First-principles data

Calculations on HfTi4C4P in No. 139 with MACE-MPA-0 (machine-learned potential) yield a volume of 11.9 Å³/atom. With PET-OMat-S (machine-learned potential), we obtain for CuAu-ordered GaP0.5As0.5 (biaxially strained by -2% in the (001) plane) a volume of 21.8 Å³/atom. With PBEsol, we obtain for LaMn2GeSi in No. 107 (antiferromagnetic order between adjacent (100) planes) a volume of 17.4 Å³/atom. With CHGNet 0.3.0 (machine-learned potential), we obtain for InGaAsSb in P4/mmm a volume of 24.6 Å³/atom. Calculations on Ag2HgGeSe2Te2 in No. 1 (P1 ordering, 67% unlike pairs) with PET-OMat-S (machine-learned potential) yield a volume of 30.4 Å³/atom. Calculations on B2PAs in R3m (-1.2% biaxial strain in the (10-10) plane) with GFN1-xTB (tight binding) yield a volume of 12.3 Å³/atom. With OFR2, we obtain for Mn3Ge in No. 221 (collinear up-up-down state) a volume of 12.3 Å³/atom. Calculations on AcAgTeO6 in No. 149 with rMS-RPBEl yield a volume of 15.4 Å³/atom.